DFT results

Nb$_{4}$CN (space group P2$_{1}$/m) / DFT-PBEsol / E$_{f}$: -0.8 eV atom⁻¹